Simulation summary

Task: estimate the r²SCAN result for Rh (space group Fm-3m) (in compression along [110], other stresses relaxed) (remark: past the first instability in r2SCAN).
Answer: true compressive stress (at 12% compressive strain) 86.9 GPa, true compressive stress (at 14% compressive strain) 103.0 GPa, true compressive stress (at 16% compressive strain) 114.4 GPa, true compressive stress (at 17.3% compressive strain) 123.1 GPa, true compressive stress (at 18% compressive strain) 119.0 GPa and true compressive stress (at 18.5% compressive strain) 115.9 GPa

Task: estimate the PBEsol result for the band of the scissor of NH2 bonded to Al (mixed with the scissor of NH2 bonded to Hf; 4 modes per cell) at the reacting site before the step N-H* + N-Hf(NH2)3* → (N)2Hf(NH2)2* + NH3 (earlier: HfCl4 binds at N-H and loses Cl as HCl, then NH3 replaces the grafted group's Cl with NH2, releasing HCl (three times)) on NH₂/H-terminated AlN(101̄0) (one NH₂ on each surface Al, one H on each surface N) (supercell cross-section 0.9 nm²) (remark: another conformer than in r2SCAN+rVV10).
Answer: harmonic wavenumber (intensity-weighted mean) 1495 cm-1

Q: What does optB88-vdW//rev-vdW-DF2 give for dissociation of adsorbed H₂ into 2 adsorbed H on Ru(101̄5) precovered with 2.4 N,N'-dimethylacetamidinate per nm² (1.69 nm² cell, Me-amd: N,N'-dimethylacetamidinate) (remark: the same calculation in rev-vdW-DF2 missed its lab check on clean surfaces' barriers; the clean surface's cell may differ in width)?
A: The energy of the transition state less that on the clean surface, both relative to the gas is 0.48 eV.

Q: What does HISS give for a near-interface Si dangling-bond defect backed by one Si and two O in SiO₂ on Si(001) (model 2) (0.9 Å into the amorphous SiO2 from interface 1, total charge +1, reaction: Si-H → bare Si + H on a nearby anion) (remark: one path at one site in one model; the same calculation in HSE06 missed its lab check)?
A: The reverse barrier is 0.24 eV.

Task: estimate the HSE06 result for a Si vacancy close to the SiO₂/strained Si₀.₇₅Ge₀.₂₅(001) interface (in-plane lattice constant of Si) (at a depth of 3.5 Å in the Si₀.₇₅Ge₀.₂₅ from interface 1) (remark: one site in one model; a nearby site is lower; a lower state of another sort isn't counted; includes a wider rearrangement of the stack; this method missed its lab check).
Answer: transition level above valence band of Si0.75Ge0.25 (0/-1) 0.43 eV and transition level above valence band of Si0.75Ge0.25 (-1/-2) 0.75 eV

Task: estimate the HSE06 + transition-state theory with r²SCAN prefactors result for H interstitial in amorphous In-Ga-Zn-O (In:Ga:Zn = 4:1:1) (174-atom cell, configuration 1) (remark: a learned potential made the glass; the activation energy is too high, to judge by measurements).
Answer: log10 of the diffusivity's Arrhenius prefactor in cm²/s (charge +1, 100 to 400 °C) -0.9

Q: What does r²SCAN+rVV10//rev-vdW-DF2 give for SiHCl2 adsorbed on Co/Si-terminated CoSi(100) precovered with 1.9 (EtCp) per nm² (1.56 nm² cell) (remark: the same calculation in rev-vdW-DF2 missed its lab check on clean surfaces; the slab's lower magnetic state isn't used)?
A: The formation energy (against HCl(g), SiH4(g) and H2(g)) is -3.18 eV.

Q: What does r²SCAN+rVV10 give for a shorted capacitor of polar (Pca21) Hf0.5Zr0.5O2 (001) between O-ended RuO2(100) electrodes (8 cation planes thick, ordered alloy, rutile RuO2 strained to fit the film, abrupt single-domain model, polarization counted from cubic fluorite, with 1 O added for each outermost cation at its top interface, polarized toward the top interface, planes counted from the interface that the polarization points away from) (remark: not checked against measurements)?
A: The density of states at the Fermi level in cation plane 7 is 0.0038 per eV per cation and the density of states at the Fermi level in cation plane 8 is 0.035 per eV per cation.

Task: estimate the rev-vdW-DF2 result for atomic Cl on mixed-terminated (Al/Ni) NiAl(110) precovered with 5.3 C₂H₅ species per nm² (cell cross-section 0.94 nm^2) (remark: the layer rearranges into a lower form than its reference).
Answer: net Bader charge on the adsorbate -0.72 e, work function change on adsorption 0.07 eV and highest harmonic wavenumber of the adsorbate 213 cm-1

Task: estimate the r²SCAN+rVV10 result for the reaction Se-Se + HCl → Se-Cl + H-Se of one molecule with one Se-Se bond in As₂Se₃ in non-crystalline form (at one 2.35 Å bond picked for a low transition state and for a low product, with the attacked Se bonded to 1 Se and 1 As, and the leaving Se to 1 Se and 1 As at an angle of 92° to the bond) (remark: not checked against measurements; a learned potential made the glass).
Answer: energy of the molecule beside the bond before it reacts (relative to the free gas and the empty glass) 0.12 eV

Task: estimate the HSE06 result for a Ta-on-Zn substitution in ordered Mg₀.₅Zn₀.₅Se (space group P4̄m2) (ordered alloy, elemental reference states for all atomic chemical potentials) (remark: a hybrid suits this metal reservoir poorly; not checked against measurements).
Answer: formation energy with Fermi level in mid gap 2.27 eV, most stable charge with Fermi level in mid gap 1 e, formation energy with Fermi level at valence band top (charge +3) -0.96 eV, formation energy with Fermi level at valence band top (charge +2) -0.41 eV, formation energy with Fermi level at valence band top (charge +1) 0.80 eV and formation energy with Fermi level at valence band top (charge 0) 3.54 eV

Q: What does ωB97M-V//r²SCAN+rVV10 give for the reaction Al(py)* + 3 F* → Al vacancy + AlF3(py)(g) (py = pyridine) at a top Al atom (originally bonded to 5 F) on amorphous AlF₃ (a-AlF₃) (1.39 nm^2 surface supercell) (remark: not checked against measurements; one site of one small amorphous model)?
A: The desorption energy of the etch product is 3.58 eV.

Task: estimate the HISS result for a Si vacancy near the interface between SiO₂ and relaxed Si₀.₅Ge₀.₅(001) (8.9 Å from interface 2 on the Si₀.₅Ge₀.₅ side, at a site with 2 Ge and 2 Si nearest neighbours) (remark: one site in one model; shallow levels aren't counted).
Answer: stable charge with the Fermi level at the VBM of Si0.5Ge0.5 1 e and stable charge with the Fermi level at the CBM of Si0.5Ge0.5 -2 e

Q: What does r²SCAN+rVV10 give for one Ne atom in amorphous Ga2O3 (at one cell's bottleneck, in a ring of 6 Ga and 6 O atoms, centred 0.73 Å from the nearest atom of the undisturbed glass, closest contact Ne to Ga 2.31 Å) (remark: not checked against measurements; a learned potential made the glass; bonds of the glass change; the barrier is only a lower bound for its path; one of the path's saddles is unconfirmed, so the barrier may be too low; a lower path may be missing)?
A: The barrier to permeation (highest point of the easiest path through the glass, relative to the free gas) is 2.89 eV, the barrier to diffusion (highest point of the easiest path through the glass, relative to the lowest site) is 2.79 eV and the zero-point correction to the barrier to permeation is 0.03 eV.

Q: What does r²SCAN ΔSCF on r²SCAN+rVV10 geometries give for an F atom (bonded to Mo; one of 6 alike) of intact adsorbed MoF6 on bare, unpassivated (110) InP (adsorption density 0.68 nm⁻²) (remark: not checked against measurements)?
A: The initial-state part of the F 1s shift (relative to F bonded to Mo in gaseous MoF6) is -1.40 eV.

Task: estimate the r²SCAN result for an O atom (bonded to 1 Ga and 3 Zn; 3.69 Å from the defect) at interstitial H (charge +1; as a hydroxyl; nearest metals Zn at 2.4 Å, Zn at 2.4 Å, Zn at 2.6 Å, Ga at 2.7 Å and Zn at 2.7 Å) in a-GaZnO (Ga:Zn = 1:1) (remark: not checked against measurements; a learned potential made the glass; includes a lasting rearrangement of the glass; without the cell's charged background, about 0.2 eV higher per unit of positive charge; with the core hole its sign may differ).
Answer: initial-state O 1s binding-energy shift (relative to its element's mean in the defect-free film) 0.02 eV and initial-state O 1s binding-energy shift (relative to the same atom without the defect) -0.13 eV

Q: What does r²SCAN give for an O atom (neighbours Zn at 1.96 Å (which has 4 O), Zn at 2.00 Å (4 O), Zn at 2.05 Å (4 O), Zn at 2.19 Å (4 O), In at 2.60 Å (6 O)) in amorphous multicomponent oxide with In, Ga and Zn cations in a mole ratio of 1:3:6 (quenched structure 5, no defects) (remark: not checked against measurements; a learned potential made the glass)?
A: The initial-state O 1s binding-energy shift (relative to its element's mean in the defect-free film) is 0.40 eV.

Q: What does r²SCAN ΔSCF give for an In atom (with a share of the trapped electrons; neighbours O at 2.18, 2.22, 2.31, 2.40 and 2.51 Å; nearest metal Ga at 2.86 Å; 1.98 Å from the defect) at an O vacancy with one H 2.1 Å away (charge -1; as H on metal; the missing O was bonded to 2 In and 1 Ga; the metals nearest to the vacant site are Ga at 1.6 Å, In at 2.0 Å, In at 2.2 Å, In at 3.7 Å and Ga at 3.7 Å) in a-InGaO (In:Ga = 1:1) (remark: not checked against measurements; a learned potential made the glass; it may ionize in a larger cell; metals trap two of the electrons, and in HSE06 such forms are almost never as stable as charge +1; without the cell's charged background, about 0.2 eV higher per unit of positive charge)?
A: The core-level In 3d binding-energy shift (relative to its element's mean in the defect-free film) is -0.23 eV.

Q: What does r²SCAN+rVV10 give for the reaction Sn-O + NH3 → Sn-NH2 + H-O of one molecule with one Sn-O bond in amorphous SnO2 (at one 2.04 Å bond picked for a low product, with the attacked Sn bonded to 6 O, and the leaving O to 2 Sn at an angle of 141° to the bond) (remark: barely checked against measurements; a learned potential made the glass; other bonds change too; probably about 0.2 eV too low, to judge by coupled cluster on molecules; the search is unsure in glasses with a metal)?
A: The transition-state energy (relative to the free gas and the empty glass) is 0.34 eV and the activation barrier (from the molecule's lowest state beside the bond) is 0.14 eV.

Task: estimate the r²SCAN+rVV10 result for the etch reaction Fe(s) + 2 HCl(g) + 2 PMe3(g) → FeCl2(PMe3)2(g) + H2(g) of bulk Fe (space group Im-3m).
Answer: overall reaction energy per atom removed -2.21 eV

Task: estimate the r²SCAN+rVV10 result for the reaction AsCl3(g) → AsCl2* + Cl* (dissociative adsorption; AsCl2 goes to the Ge rest atom and Cl to the Ge adatom) at an adatom and the nearest rest atom (bare Ge and bare Ge) on clean Ge(111) 2×2 surface with Ge adatoms (periodic surface cell, 1.66 nm²).
Answer: length of the new As-Ge bond in the product 2.50 Å and length of the new Cl-Ge bond in the product 2.19 Å

Q: What does r²SCAN give for a K-on-Zr substitution in ordered Hf₀.₅Zr₀.₅O₂ (space group P2₁) (ordered phase of the alloy)?
A: The unpaired electrons (charge +1) is 0.0, the unpaired electrons (charge -2) is 1 and the unpaired electrons (charge -3) is 0.0.

Q: What does r²SCAN+rVV10 give for a free-standing (110) film of 6 cation layers cut from rutile (P42/mnm) TiO2 (2×1 cell, bare, doped with 1 N for O and 1 F for O per 38 Å² cell, dopants in the outermost cation layer) (remark: this method missed its lab check)?
A: The segregation energy from the film's middle (negative if favorable) is -0.435 eV per N.

Task: estimate the HSE06 result for a Si-on-Hf substitution in hafnium(IV) oxide (space group Pca2₁) (net magnetization 1 μB (q = +1), 0 μB (q = 0)).
Answer: transition level above valence band (+1/0) 0.98 eV and transition level below conduction band (+1/0) 5.11 eV